At the RPBE level, a (331)-oriented surface of ZnNi4Zr in F-43m, no. 216 (spin polarization neglected) shows a surface energy of 1.85 J/m².

According to r2SCAN meta-GGA, a (101)-oriented surface of Ni3La4O10 in I4/mmm, no. 139 has a surface energy of 1.38 J/m².

At the r2SCAN meta-GGA level, a (103)-oriented surface of BiPr3O4Br4 in P4mm, no. 99 shows a surface energy of 0.52 J/m².

At the r2SCAN meta-GGA level, a (100)-oriented surface of MoWZr in Imma, no. 74 shows a surface energy of 2.94 J/m².